Crystal & Space group & Case & Method & Result & experiment \\
\hline
Ta2VB4C & R-3m & - & DFT-r2SCAN & density 10.66 g/cm³; energy above competing phases 38 meV/atom; cohesive energy 7.33 eV/atom; states at Fermi level 0.40 per eV per atom & - \\
RuCrLaKO₆ & F-43m & - & DFT-r2SCAN & density 6.09 g/cm³; energy above competing phases 56 meV/atom; cohesive energy 5.44 eV/atom & - \\
PbCu2O2(OH)2 & Cc & - & DFT-r2SCAN & density 6.20 g/cm³; cohesive energy 3.82 eV/atom & - \\
Zr2NbCu & P4/nmm & - & r2SCAN+rVV10 & density 7.48 g/cm³; energy above competing phases 32 meV/atom; cohesive energy 5.78 eV/atom; states at Fermi level 0.90 per eV per atom & - \\
CuI₂O₆ & P2₁/m & - & r2SCAN+rVV10 & density 5.43 g/cm³; energy above competing phases -55 meV/atom; cohesive energy 3.14 eV/atom & CuI2O6 (phase not stated): density = 5.24 g/cm³ (288 K) \\
PbSeO₃ & Pnma & - & DFT-PBE & density 6.43 g/cm³; energy above competing phases 9 meV/atom; cohesive energy 4.00 eV/atom & PbSeO3 (monoclinic, P21/m): density = 7 g/cm³ (298 K) \\
BaAg₂TlTe₄ & I4mm & - & r2SCAN+rVV10 & density 7.30 g/cm³; energy above competing phases -12 meV/atom; cohesive energy 3.28 eV/atom; states at Fermi level 0.19 per eV per atom & - \\
K₂Ge₂O₅ & Pbcn & spin polarisation off & r2SCAN+U & density 3.14 g/cm³ & - \\
PtNiS₂ & P4₂/m & - & DFT-PBE & density 8.19 g/cm³; cohesive energy 4.47 eV/atom; states at Fermi level 0.19 per eV per atom & - \\
MnLa₂AgO₆ & P2₁/c & - & DFT-PBE & density 6.72 g/cm³; energy above competing phases 83 meV/atom; cohesive energy 5.62 eV/atom & - \\
Ba₂P₇Cl & P2₁/m & - & DFT-PBE & density 3.34 g/cm³; energy above competing phases 1 meV/atom; cohesive energy 3.81 eV/atom & - \\
CaAl₂O₇B₂ & R-3c & - & DFT-r2SCAN & density 2.41 g/cm³; energy above competing phases 20 meV/atom; cohesive energy 6.53 eV/atom & - \\
Al₇Pd₂Ce & Cmmm & - & DFT-r2SCAN & density 5.09 g/cm³; cohesive energy 4.26 eV/atom; states at Fermi level 0.421 per eV per atom & - \\
Sr₂NaIO₆ & P2₁/c & - & DFT-r2SCAN & density 5.17 g/cm³; energy above competing phases -57 meV/atom; cohesive energy 4.30 eV/atom & - \\
Co₃KO₆ & C2/m & - & DFT-r2SCAN & density 4.03 g/cm³; cohesive energy 4.59 eV/atom & - \\
Mn₂UP₂ & I4/mmm & - & DFT-r2SCAN & density 8.56 g/cm³; energy above competing phases 73 meV/atom; cohesive energy 4.54 eV/atom; states at Fermi level 0.55 per eV per atom & - \\